Calculated properties

We ran MS0 on the (10-10) surface of Ca2MgS3 [P-3m1] (10.1 Å film) and found that its ionization energy is 5.3 eV.
We ran r2SCAN on ordered Al0.5In0.5 [Pmma] and found that its volume is 21 Å³/atom.
When Co2ZnAl3(101) surface [P4/mmm] (5.5 Å slab) is calculated with HSE06, the calculated E_g is 0.0 eV.
We ran r2SCAN on Mg2Cd4Y3Ag3 [Imm2] and found that its mean Cd–neighbor distance (8 nearest neighbors) is 3.034 angstrom.
When neutral silver on the gold site (site 4 of 5) in PdAu12Ag3 [P4/mmm] (32 atoms/cell) is calculated with r2SCAN, the average outward displacement of the defect's nearest neighbors is -0.001 angstrom and the maximum atomic displacement in the host lattice is 0.016 angstrom.
When Ag2Al [P-62m] is calculated with PBEsol, the volume is 16 Å³/atom.
When ordered Hf0.5ZrTi0.5N [Amm2] is calculated with PBEsol, the N(E) within ~0.4 eV of E_F is 0.520 states/eV per atom.
When a neutral Sn vacancy (site 1 of 2) in TaTi2Sn2Se10 [P3m1] (45-atom cell, from the pure elements) is calculated with rVV10, the E_f is 3.2 eV.
We ran BEEF-vdW on aluminum substituting for boron in orthorhombic RuB2 (on 1 of 16 sublattice sites) and found that its N(E) within ~0.4 eV of E_F is 0.273 states/eV per atom.
When chromium substituting for hafnium in AlB2-type HfB2 [P6/mmm] (25% Cr doping) is calculated with rSCAN, the N(E) within ~0.4 eV of E_F is 0.313 states/eV per atom.
We ran LDA on bismuth substituting for titanium (site 2 of 2) in TaTi2SnSe8 [P3m1] (25% Bi doping) and found that its N(E) within ~0.4 eV of E_F is 0.436 states/eV per atom.
We ran MACE-MPA-0 (machine-learned potential) on Sr3PbO5 [P-43m] and found that its Poisson's ratio (Voigt–Reuss–Hill average) is 0.403, its longitudinal sound velocity v_l (polycrystalline) is 4.210 km s⁻¹, its v_t (polycrystal) is 1.699 km s⁻¹ and its Debye temperature Θ_D from the average sound velocity is 214.0 K.
When RhPdAs(100) surface [P4/nmm] (9.6 Å slab) is calculated with r2SCAN, the average distance from each atom to its closest neighbor is 2.409 angstrom, the film thickness (nucleus to nucleus) is 7.933 angstrom and the minimum nearest-neighbour distance is 2.380 angstrom.
When CaSn2Te3(10-10) surface [P-3m1] (11.6 Å slab) is calculated with r2SCAN, the calculated smallest valence-to-conduction band gap at the same k-point is 0.818 eV.
We ran HSE06 on a two-dimensional (2D) nanosheet of ordered Sn0.5Ge0.5SSe [P21/m] (1-layer slab) (remark: doubtful: it includes the strain energy of another functional's geometry) and found that its enthalpy of formation is -0.3 eV atom⁻¹.
We ran r2SCAN+rVV10 on the (110) surface of Sr4Mg3Ag [P4/mmm] (14.3 Å film) and found that its N(E) within ~0.2 eV of E_F is 0.838 states/eV per atom.
When a neutral strontium interstitial in SrSe2 [C2/c] (24-atom simulation cell, Se-rich chemical potentials) is calculated with r2SCAN, the E_f is 3.5 eV.
We ran PBEsol on TbAu2Si2 [I4/mmm] and found that its enthalpy of formation is -0.6 eV atom⁻¹.
When TaPt [P4/mmm] is calculated with PBEsol, the enthalpy of formation is -0.7 eV atom⁻¹.
We ran LDA on neutral boron on the nickel site in Ni6BSn2 [Fm-3m] (36 atoms/cell) and found that its N(E) within ~0.4 eV of E_F is 0.580 states/eV per atom.
We ran r2SCAN+SOC on gold substituting for platinum in L1₁-ordered PtCu (on 1 of 16 sublattice sites) and found that its N(E) within ~0.4 eV of E_F is 0.455 states/eV per atom.
We ran PBEsol on tantalum substituting for copper in theta-Al2Cu (12.5% Ta doping) and found that its N(E) within ~0.4 eV of E_F is 0.382 states/eV per atom.
We ran PBEsol on a neutral cadmium vacancy in CdZn2O3 [Cc] (36 atoms/cell) (remark: doubtful: the moment doesn't fit the electron count, so bands are partly filled on this k-mesh) and found that its net spin magnetisation per cell is 1.661 μ_B and its highest spin magnetic moment among all atomic sites is 0.197 μ_B.
When a two-dimensional (2D) nanosheet of CuBi [Pmma] (1-layer slab) is calculated with PET-MAD-S 1.6 (machine-learned potential) (remark: doubtful: it includes the strain energy of another functional's geometry), the enthalpy of formation is 0.1 eV atom⁻¹.